Simulation summary

wurtzite mercury selenide, (11-20)-oriented surface, 10.9 Å thick by PBE (remark: doubtful: it includes the strain energy of another functional's geometry) -> surface energy γ 0.11 J/m^2
B2 ruthenium aluminide (Pm-3m, cubic), (110)-oriented surface, 10.6 Å thick by PBE -> surface energy γ 2.26 J/m^2